{"compound": "perovskite-phase BaTiO₃ with Sr occupying 2 of the Ba sites and Zr occupying 2 of the Ti sites in 8 formula units", "system": "one special quasirandom structure, stress-free", "method": "LDA", "remark": "not checked against measurements", "E_form from 0.75 perovskite-type BaTiO₃ and 0.25 perovskite-type SrZrO₃ [meV per formula unit]": 38.5}